{"formula": "tetragonal CoMo2Ni", "sg": "I4/mmm", "case": "neutral Co-on-Mo antisite (Co_{Mo}), 32-atom simulation cell, with respect to the elemental phases", "xc": "r²SCAN", "formation energy E_f [eV]": 0.4}
{"formula": "tetragonal CuLiO4Sr2", "sg": "P4/mmm", "case": "neutral Cu monovacancy (V_{Cu}), 32-atom simulation cell, with respect to the elemental phases", "xc": "HSE", "remark": "doubtful: it includes the strain energy of another functional's geometry", "formation energy E_f [eV]": 5.3}
{"formula": "RbNaMg2P2", "sg": "P4mm", "case": "neutral Rb vacancy, 24-atom cell, from the pure elements", "xc": "r²SCAN", "formation energy E_f [eV]": 2.4}
{"formula": "tetragonal FeHfPd6", "sg": "P4/mmm", "case": "neutral Pd monovacancy (V_{Pd}) (next to 4 Hf and 8 Pd), 32-atom simulation cell, with respect to the elemental phases", "xc": "MACE-MPA-0 (machine-learned potential)", "formation energy E_f [eV]": 2.0}
{"formula": "tetragonal Mg5Pd", "sg": "P4/mmm", "case": "neutral Pd monovacancy (V_{Pd}), 24-atom supercell, Pd-rich conditions", "xc": "rMS-RPBEl", "remark": "doubtful: it includes the strain energy of another functional's geometry", "formation energy E_f [eV]": 1.7}
{"formula": "tetragonal AgF4K", "sg": "I4/mcm", "case": "neutral Ag monovacancy (V_{Ag}), 24-atom simulation cell, with respect to the elemental phases", "xc": "HSE", "remark": "doubtful: it includes the strain energy of another functional's geometry", "formation energy E_f [eV]": 7.2}
{"formula": "orthorhombic ordered Hg0.2Zn0.8S0.6Se0.4", "sg": "Imm2", "case": "neutral Zn monovacancy (V_{Zn}) (site 4 of 4), 30-atom simulation cell, with respect to the elemental phases", "xc": "GAM", "remark": "doubtful: it includes the strain energy of another functional's geometry", "formation energy E_f [eV]": 3.2}
{"formula": "trigonal HfMoN4Ti2", "sg": "P-3m1", "case": "neutral N monovacancy (V_{N}) (next to 3 Mo and 3 Ti), 32-atom simulation cell, with respect to the elemental phases", "xc": "HSE", "remark": "doubtful: it includes the strain energy of another functional's geometry", "formation energy E_f [eV]": 3.1}
{"formula": "rhombohedral Cd5MgTe7Zn", "sg": "R3m", "case": "neutral Te monovacancy (V_{Te}) (site 6 of 7), 42-atom simulation cell, with respect to the elemental phases", "xc": "optPBE-vdW", "remark": "doubtful: it includes the strain energy of another functional's geometry", "formation energy E_f [eV]": 2.0}
{"formula": "rhombohedral Ag3Cu2", "sg": "R-3m", "case": "neutral Cu monovacancy (V_{Cu}), 35-atom supercell, Ag-rich conditions", "xc": "r²SCAN+rVV10", "formation energy E_f [eV]": 1.2}
{"formula": "triclinic C4N4Nb5Zr3", "sg": "P1", "case": "neutral C-on-N antisite (C_{N}) (site 2 of 4), 32-atom simulation cell, with respect to the elemental phases", "xc": "r²SCAN+SOC", "remark": "doubtful: it includes the strain energy of another functional's geometry", "formation energy E_f [eV]": 1.8}
{"formula": "orthorhombic Mn3Si", "sg": "Pmmn", "case": "neutral Mn-on-Si antisite (Mn_{Si}), 32-atom supercell, Mn-rich conditions", "xc": "GGA-PBEsol", "remark": "doubtful", "formation energy E_f [eV]": 0.0}